Simulation summary

* La4AuAg2In [R-3m]: PET-MAD-S 1.6 (machine-learned potential) atomic volume 28.0 Å3/atom
* BaSrCuP2 [Cmc21]: PBEsol atomic volume 26.2 Å3/atom
* Cu2ZnGaTe4 [Ama2]: MACE-MPA-0 (machine-learned potential) atomic volume 28.2 Å3/atom
* PbSn4S5 [R-3m]: r2SCAN atomic volume 24.9 Å3/atom
* Mo3S4Se2 [Cm], +1.5% biaxial strain in the (001) plane: rev-vdW-DF2 atomic volume 19.0 Å3/atom
* Co2RuNiCu3 [Fmm2], I4mm order with 40% unlike pairs: MACE-MPA-0 (machine-learned potential) atomic volume 11.9 Å3/atom
* La8Pd2Se2S3O [C2/m]: r2SCAN atomic volume 25.9 Å3/atom
* Co2AgCu3Al2 [R3m]: PBEsol atomic volume 12.3 Å3/atom
* CaYCo2Ga [Imm2]: MACE-MPA-0 (machine-learned potential) atomic volume 18.7 Å3/atom
* Rb2TiBrCl5 [I4mm]: HSE06 atomic volume 29.9 Å3/atom
* Au2Cu3NiBi2 [Amm2]: r2SCAN atomic volume 17.5 Å3/atom
* WGeO4 [Pnna]: PET-MAD-S 1.6 (machine-learned potential) atomic volume 13.1 Å3/atom